| crystal | case | functional | remark | shortest Mo(adsorbate)-Ru(surface) bond length [Å] |
|---|---|---|---|---|
| MoF₆ adsorbed on the clean RuAl(110) surface | molecularly adsorbed at 1.00 per nm² | rev-vdW-DF2 | partly dissociated, with a bond stretched by over 18%; at best metastable, as a reacted form is lower in r2SCAN+rVV10 | 2.33 |
| MoO₂Cl₂ on clean Ru(0001) | molecularly adsorbed at 0.99 per nm² | vdW-DF2 | partly dissociated, with a bond stretched by over 18%; at best metastable, as a reacted form is lower in r2SCAN+rVV10 | 2.53 |